Computed values

rev-vdW-DF2//r²SCAN+rVV10 run on clean Mo(110), reaction MoO2Cl2 → MoO2Cl* + Cl* at a full inhibitor layer of bis(dimethylamino)dimethylsilane (bound by SiMe2(NMe2)2 → SiC6H17N2* + ½ H2; 2.0 per nm²), 1.54 nm² cell (remark: not checked against measurements; the inhibitors move aside, over an unknown barrier) finished: energy of the adsorbed products relative to the separated reactants = -4.38 eV
r²SCAN+rVV10//rev-vdW-DF2 run on bond scission of adsorbed AlH3Cl that gives AlH3* and Cl* on ruthenium (0001) (remark: this method puts whole depositions too far uphill) finished: ΔE of reaction with adsorbates at infinite separation = 0.38 eV